First-principles data

harmonic transition-state theory on rev-vdW-DF2 run on reaction cyclo[C(C(C)(CH2))CCC(CH2)CHCH]* → cyclo[C(CH2)CCCCHCH]* + CH2CC* on Ru(10-15) (remark: this method missed its lab check on barriers) finished: lg(k_fwd/s⁻¹) at 200 °C = -1.6, lg(k_fwd/s⁻¹) at 300 °C = 1.1, lg(k_fwd/s⁻¹) at 400 °C = 2.9, log10(k_rev/s⁻¹) at 300 °C, per site at unit coverages = 4.6